Computed values

r2SCAN+rVV10 gives the short-circuited Ru(0001)/Pca2_1-Hf₀.₅Zr₀.₅O₂(111)/Ru(0001) heterostructure (6 cation planes thick, ordered alloy, hcp Ru strained to fit the film, abrupt single-domain model, polarization counted from cubic fluorite, with 1/2 O added and 1/2 H added for each outermost cation at its top interface, polarized toward the top interface, at the interface that the polarization points toward) (remark: not checked against measurements; the film became distorted at an interface; the film reconstructed here) an interfacial H–Ru contact density (H in the film, Ru in the electrode) of 2.2 per nm², a length of the shortest contact between hydrogen in the film and ruthenium in the electrode of 1.64 Å, a mean interfacial bond length between film H and electrode Ru of 1.64 Å, an interfacial O–Ru contact density (O in the film, Ru in the electrode) of 11.0 per nm², a length of the shortest contact between oxygen in the film and ruthenium in the electrode of 1.96 Å and a mean interfacial bond length between film O and electrode Ru of 2.16 Å.